| Compound | Method | Remark | Result |
|---|---|---|---|
| amorphous Zr0.95La0.05O1.436N0.359 | r2SCAN+rVV10 | a learned potential made the glass | harmonic cV at 500 K 0.515 J/(g K); harmonic cV at 600 K 0.531 J/(g K) |
| amorphous Ge23Sb18Se41Te18 | r2SCAN+rVV10 | a learned potential made the glass | harmonic cV at 100 K 0.199 J/(g K); harmonic cV at 150 K 0.229 J/(g K); harmonic cV at 200 K 0.243 J/(g K); harmonic cV at 250 K 0.251 J/(g K); harmonic cV at 300 K 0.255 J/(g K); harmonic cV at 400 K 0.259 J/(g K) |
| amorphous 53.8In2O3–36.9GeO2–9.2ZrO2 (mol%) | r2SCAN+rVV10 | a learned potential made the glass | harmonic cV at 500 K 0.457 J/(g K); harmonic cV at 600 K 0.472 J/(g K) |
| amorphous Co71B15Hf14 | r²SCAN | a learned potential made the glass | harmonic cV at 100 K 0.186 J/(g K); harmonic cV at 150 K 0.250 J/(g K); harmonic cV at 200 K 0.286 J/(g K); harmonic cV at 250 K 0.308 J/(g K); harmonic cV at 300 K 0.322 J/(g K); harmonic cV at 400 K 0.339 J/(g K) |